When F-terminated m-ZrO2(-111) (18.0 F nm⁻²) is calculated with HSE06 ΔSCF on r2SCAN+rVV10 geometries (remark: its lab check passed, but had no case like this; the surface is metastable, as it has a lower form), the interior O 1s BE (depth ≈ 5 Å, vs. E_vac, one-point calibration to experiment) is 537.64 eV. When the Al_Si-Cr_i complex in diamond cubic silicon (charge +1, spin 2, about Cs symmetry, nucleus: Si with 4 Si at 2.33 to 2.42 Å and 1 Cr at 2.53 Å, 2.53 Å from the atom with the most spin, mean of 2 alike) is calculated with PBEsol on HSE06 geometries, the N↑ − N↓ in the atom's Voronoi cell is 0.088 electrons. We ran harmonic transition-state theory on optB88-vdW//rev-vdW-DF2 on the reaction Al(CH3CH(CH2)CH3)* + H* → Al* + CH3CH(CH3)CH3* on Al-terminated RuAl(100) (remark: the same calculation in rev-vdW-DF2 missed its lab check on barriers) and found that its log₁₀(k_−1/s⁻¹), reverse step, per site with θ = 1 for each reacting adsorbate, T = 300 °C is -2.1. When the reaction O-H* + HfCl4 → O-HfCl3* + HCl at a full inhibitor layer of (dimethylamino)trimethylsilane (bound by SiMe3(NMe2) + H* → SiC3H9* + C2H7N; 2.7 per nm²) on OH-terminated a-MoO3 (4.1 OH/nm²) as a model for molybdenum native oxide (slab cell with a surface area of 1.46 nm²) is calculated with rev-vdW-DF2//r2SCAN+rVV10 (remark: not checked against measurements; a surface atom is drawn up, over an unknown barrier; one patch of a glass that a learned potential made), the net reaction energy with reactants and products at infinite separation is 0.36 eV. When the gas-phase dissociative ionization e⁻ + TiCl4(NMe3) → TiCl4 + NMe3⁺ + 2 e⁻ is calculated with r2SCAN-D4//ωB97X-D3(BJ) (remark: not checked against measurements), the thermodynamic energy threshold E_thr at 0 K is 8.13 eV. We ran LAK on r2SCAN geometries on a Zn atom (bonded to 4 O; 3.99 Å from the defect) at an O vacancy (charge 0; the missing O was bonded to 4 Zn; nearest metals Zn at 1.5 Å, Zn at 1.5 Å, Zn at 1.8 Å, Ga at 2.9 Å and Zn at 3.0 Å) in a-GaZnO (Ga:Zn = 1:2) (remark: such values missed their lab check; a learned potential made the glass) and found that its ⁶⁷Zn NMR quadrupolar coupling parameter C_Q is -15.2 MHz. We ran LAK on r2SCAN geometries on a Ga atom (bonded to 5 O; 3.37 Å from the defect) at interstitial H (charge -1; as H on metal; nearest metals In at 1.9 Å, In at 2.3 Å, In at 2.7 Å, In at 3.2 Å and Ga at 3.4 Å) in a-InGaO (In:Ga = 1:1) (remark: such values missed their lab check; a learned potential made the glass; usually not the lowest form at this charge) and found that its ⁷¹Ga quadrupole coupling C_Q (eQV_zz/h) is -11.1 MHz. We ran transition-state theory on rev-vdW-DF2//r2SCAN+rVV10 on the reaction Ru(tmm)(CO)3 → Ru(tmm)(CO)2* + CO (Ru(tmm)(CO)3 = tricarbonyl(trimethylenemethane)ruthenium) at a full inhibitor layer of trimethoxy(propyl)silane (bound by Si(nPr)(OMe)3 + H* → SiC5H13O2* + CH4O; 2.8 per nm²) on amorphous SiO2 with 4.1 OH/nm² (A = 1.45 nm², P = 10 Pa) (remark: not checked against measurements; a structure isn't fully relaxed; from a constrained structure, not a true saddle; one patch of a glass that a learned potential made; the slab has a lower form; with estimated vibrations) and found that its log k (base 10, k in s⁻¹) for the surface reaction from the adsorbed state at 250 °C is -52.2. When Si–O bond scission in aqueous Si(OH)2F-OSiH3, a molecular model of SiO2, by H2O with the aid of HF (3 additional explicit H₂O, etchant at 1 mol L⁻¹, associative reaction path) is calculated with ωB97M-V/C-PCM//B3LYP-D4 (remark: this method missed its lab check; in ωB97M-V/SMD it lies below a neighboring minimum, so is no barrier from that side), the G(TS2) − G(separated reactants) for H transfer at 25 °C is 62.5 kJ mol⁻¹. When the point defect V_F in cubic CaF2 (calcium fluoride) in Fm-3m (lowest-energy configuration for each charge state) is calculated with DD-r2SCAN (remark: the supercell may bias an open shell's anisotropy; not checked against measurements), the biaxial strain coefficient of the formation energy, (001) plane, tensile strain positive, charge state q = 0 is -11 meV/% and the formation energy change per unit tensile strain under [110] uniaxial stress, defect charge 0 is -3 meV/%. We ran r2SCAN+rVV10 + harmonic transition-state theory on rescaled r2SCAN geometries and vibrations on N_i migration in cubic Ni3Si (trinickel silicide) in Pm-3m (N2 atmosphere at 1 bar, treated as a dilute solid solution with no compound precipitation) (remark: not checked against measurements; reaching this path from the most stable site may cost more) and found that its log₁₀ of the permeability Φ (atoms m⁻¹ s⁻¹) at 100 °C is -24.0, its log₁₀ of the permeability Φ (atoms m⁻¹ s⁻¹) at 400 °C is -5.2 and its log₁₀ of the permeability Φ (atoms m⁻¹ s⁻¹) at 800 °C is 3.5. When the post-reactive complex for SiCl3(CH2CH2CH3) + Si(NH2)(OSiH3)3 → SiCl2(NH2)(CH2CH2CH3) + SiCl(OSiH3)3 (gas phase) (singlet; second reactant: a molecular model of an amino group on oxide; surface modeled: silicon oxynitride) is calculated with PW6B95-D3(BJ)//ωB97X-D3(BJ) (remark: not checked against measurements), the relative enthalpy ΔH at 298 K (isolated reactants taken as zero) is -33.0 kJ mol⁻¹. We ran r2SCAN+rVV10 on a Cl atom (in BCl; bonded to B) of reacted BCl3 (split into BCl (on Mo) and 2 × Cl (on Mo)) on clean (110) surface of molybdenum (coverage 0.89 × 10¹⁴ cm⁻²) (remark: other products may be lower) and found that its length of the Cl–B bond is 1.77 Å and its perpendicular height above the outermost heavy atom of the adsorbate-free substrate is 3.3 Å. When the gas-phase reaction Cu(hfac)(OH2) → Cu(hfac) + H2O (hfac: hexafluoroacetylacetonato) is calculated with a collision-limit estimate on PBE0-D3(BJ) (remark: not checked against measurements), the upper-bound log10 k(p→∞) at 200 °C, with k in s⁻¹ is 7.6, the upper-bound log10 k(p→∞) at 300 °C, with k in s⁻¹ is 9.2 and the upper-bound log10 k(p→∞) at 400 °C, with k in s⁻¹ is 10.3. We ran PBEsol on HSE06 geometries on the model's 13 Si atoms bonded to four O in the amorphous SiO2 on the channel's lower face in a stack of HfO2/SiO2 on strained Si0.5Ge0.5(001) with the in-plane lattice constant of Si (remark: atoms' shifts narrowly missed their lab check; one small model of the interface; the alloy is an ordered stand-in; the frozen core made Si's shifts 12% too large in test molecules; includes this model's interface dipole) and found that its mean initial-state ΔBE(Si 2p) relative to the Si0.5Ge0.5 interior average is 1.42 eV, its minimum silicon 2p binding energy shift excluding final-state effects, measured from the average line inside the Si0.5Ge0.5 is 0.60 eV and its maximum initial-state Si 2p binding energy shift relative to the average line inside the Si0.5Ge0.5 is 2.19 eV. When a Ga atom (bonded to 4 O; 3.70 Å from the defect) at interstitial H (charge -1; as H on metal; nearest metals Zn at 1.7 Å, Zn at 1.7 Å, Ga at 2.8 Å, Zn at 3.4 Å and Ga at 3.5 Å) in amorphous InGaZnO4 is calculated with HSE06 on r2SCAN geometries (remark: such values missed their lab check; a learned potential made the glass; usually not the lowest form at this charge; includes a lasting rearrangement of the glass), the ⁷¹Ga quadrupole coupling C_Q (eQV_zz/h) is 20.4 MHz. When a free-standing (0001) nanofilm (thickness 0.43 nm) of hexagonal TaN (tantalum mononitride) in P-6m2 (3 atomic layers thick, Ta-terminated top and bottom, current in the [1-100] direction at 300 K) is calculated with RPBE on rescaled r2SCAN geometries (remark: not checked against measurements; functionals differ widely on its moments), the ballistic conductance divided by width (Gb/W) is 7.24 G₀/nm, the ballistic conductance per unit cross-sectional area is 1.29 ×10¹⁵ S/m², the specific ballistic conductance (G/A) divided by its bulk value is 31.1, the fraction of bulk conductivity at the same constant scattering time is 25.9 and the majority-spin ballistic conductance fraction G_maj/(G_maj + G_min) is 33 %. When the (010) 180° DW in polar Pca21-phase Hf0.5Zr0.5O2 (with the tetragonal pattern reversed and the polar layers in register, which is locally Pbca, cations ordered in planes that alternate along a) is calculated with r2SCAN (remark: not checked against measurements), the domain wall energy per unit area is -19.1 mJ/m², the DW motion barrier for a uniform one-step displacement of the whole wall, O confined to its cation tetrahedron is 527.8 mJ/m² and the polarization jump across the domain wall, O kept within its cation tetrahedron is 103.9 μC/cm². When [NiCl3(OH)(H2O)]²⁻ dissolved in water (distorted trigonal bipyramidal, triplet) is calculated with B3LYP-D4/C-PCM with no outer waters (remark: a species may have a lower form), the smallest bond length between Ni and Cl is 2.371 Å, the longest Ni–Cl bond distance is 2.429 Å, the Ni–OH bond length is 1.953 Å and the r(Ni–O_water) is 2.284 Å. We ran ωB97X-D3(BJ) on gaseous MoH4⁻ (quartet, anion of: molybdenum tetrahydride) and found that its ZPE is 0.521 eV, its lowest harmonic vibrational frequency is 151 cm⁻¹ and its maximum harmonic wavenumber ν̃_max is 1690 cm⁻¹. We ran optB88-vdW//r2SCAN+rVV10 on the reaction [CH2O]* + Mo(cht)(CO)3 → [CH2O]Mo(cht)(CO)2* + CO (Mo(cht)(CO)3 = tricarbonyl(cycloheptatriene)molybdenum) at a full inhibitor layer of trimethoxy(propyl)silane (bound by Si(nPr)(OMe)3 → SiC5H13O2* + CH2O* + ½ H2; 2.0 per nm²) on bare tungsten(110) (slab cell with a surface area of 1.48 nm²) (remark: not checked against measurements; from a constrained structure, not a true saddle; the constraint may raise the top) and found that its transition-state energy relative to the separated reactants is 1.29 eV and its activation barrier from the adsorbed state is 2.37 eV. When wurtzite AlN with B on 16.7% of the cation sites ((0001) film at +2% biaxial strain, one quasi-random Al40B8N48 cell, lowest unconstrained path found for polarization reversal in 48 formula units) is calculated with PBEsol (remark: not checked against measurements), the energy barrier for polarization reversal is 72.8 meV per formula unit. When cleavage along a (0001) plane decorated with N interstitials in hexagonal Ru (ruthenium metal) in P6_3/mmc (N coverage 3.95 atoms nm⁻² or 1 per 4 primitive 1×1 cells, no net cell charge, cleavage through a 2.13 Å interlayer gap) is calculated with r2SCAN, the energy per unit area to pull the two half-crystals rigidly apart by 2.2 Å is 4.415 J/m² and the unrelaxed cleavage energy at full separation is 4.693 J/m². When the reaction CoClBr(g) → CoCl(g) + Br(g) is calculated with B2GP-PLYP-D3(BJ)//ωB97X-D3(BJ) (remark: not checked against measurements; spin-contaminated; an electronic state is unsure), the 0 K bond dissociation energy is 4.03 eV. When an O atom (bonded to 1 In and 2 Ga; to 2 In and 2 Ga without the defect; 2.40 Å from the defect) at an O vacancy holding two H (charge +2; as one H on metal and a hydroxyl; the missing O was bonded to 1 In and 3 Ga; nearest metals Ga at 1.9 Å, Ga at 2.2 Å, Ga at 2.3 Å, In at 2.5 Å and Ga at 3.6 Å) in a-InGaO (In:Ga = 1:5) is calculated with r2SCAN (remark: such values missed their lab check; a learned potential made the glass; the sign means little, as η is near 1), the C_Q(¹⁷O) is -3.20 MHz and the EFG asymmetry parameter η is 0.96. We ran rev-vdW-DF2 on an adsorbate layer of CHC on Al3Ta(110) with Al termination (lateral cell area: 1.4 nm²) (remark: the surface itself rearranges; at best metastable in rev-vdW-DF2) and found that its work function at an adsorbate density of 11.5 nm⁻² is 2.92 eV. When the reaction Ru(EtCp)(dmpd) → Ru(EtCp)* + dmpd* (Ru(EtCp)(dmpd) = (2,4-dimethylpentadienyl)(ethylcyclopentadienyl)ruthenium) at a full inhibitor layer of aniline (bound by aniline → C6H6N* + ½ H2; 4.5 per nm²), less one molecule per cell, on bare TiN(100) surface (A = 1.78 nm², P = 10 Pa) is calculated with transition-state theory on r2SCAN+rVV10 (remark: not checked against measurements; a structure isn't fully relaxed; from a constrained structure, not a true saddle; its electronic state is in doubt; the inhibitors move aside, over an unknown barrier; with estimated vibrations), the Arrhenius Ea of the reaction from the adsorbed state at 250 °C is 4.27 eV, the log10(A / s⁻¹) for the reaction from the adsorbed state at 250 °C is 13.6 and the log k (base 10, k in s⁻¹) for the surface reaction from the adsorbed state at 250 °C is -27.6. When the gas-phase reaction SiCl(CH3)3 + Si(NH2)3 → Si(CH3)3 + SiCl(NH2)3 (second reactant: a molecular model of a K centre, which is a threefold Si with an unpaired electron; surface modeled: silicon nitride) is calculated with PBE0-D3(BJ)//ωB97X-D3(BJ) (remark: not checked against measurements), the reaction enthalpy ΔHr (298 K) is -5.8 kJ mol⁻¹. We ran PBE0-D3(BJ)//ωB97X-D3(BJ) on S⁻ production by DEA to gas-phase MoSF4 with MoF4 as the neutral fragment (remark: not checked against measurements) and found that its thermodynamic energy threshold E_thr at 0 K is 1.57 eV. When hexagonal YPt2In in P6_3/mmc (r2SCAN-relaxed structure) is calculated with PBEsol, the areal ballistic conductance for transport normal to the (0001) plane is 0.448 ×10¹⁵ S/m², the areal ballistic conductance for transport normal to the (10-10) plane is 0.589 ×10¹⁵ S/m², the areal ballistic conductance for transport normal to the (11-20) plane is 0.578 ×10¹⁵ S/m² and the areal ballistic conductance for transport normal to the (10-11) plane is 0.578 ×10¹⁵ S/m². We ran LAK + Boltzmann transport with a constant mean free path on D022 vanadium trialuminide (r2SCAN-relaxed structure) (remark: not checked against measurements) and found that its transverse Lorentz-force magnetoresistance Δρ/ρ (mean over three axes, B × MFP = 100 T nm) is 3.1 %, its transverse Lorentz-force magnetoresistance Δρ/ρ (mean over three axes, B × MFP = 1000 T nm) is 100 %, its orbital Δρ/ρ (B ∥ I, three-axis average, Bℓ = 100 T nm) is 0.80 % and its orbital Δρ/ρ (B ∥ I, three-axis average, Bℓ = 1000 T nm) is 12 %. We ran RPBE//rev-vdW-DF2 on cyclo-CH2CH2CH2CH2CH2CH adsorbed on Rh(211) (remark: the same calculation in rev-vdW-DF2 missed its lab check) and found that its formation energy relative to CH4(g) and H2(g) is 5.45 eV.